Simulation summary

Task: estimate the r²SCAN on r²SCAN+rVV10 geometries result for intact adsorbed SiH2(NHtBu)2 on bare monoclinic HfO2(-111) (coverage 0.76 per nm²) (remark: at best metastable, as a reacted form is lower).
Answer: change in vacuum level on adsorption (after minus before) -0.74 eV